Calculated properties

According to HSE06 on r²SCAN geometries, an O atom (bonded to 2 In, 1 Ga and 1 Zn; 3.55 Å from the defect) at interstitial H (charge +1; as a hydroxyl; nearest metals Ga at 2.5 Å, Zn at 2.6 Å, Zn at 2.7 Å, In at 2.7 Å and Zn at 3.1 Å) in amorphous-phase InGaZnO₄ (remark: such values missed their lab check; a learned potential made the glass) has a quadrupole coupling C_Q of ¹⁷O of 3.93 MHz.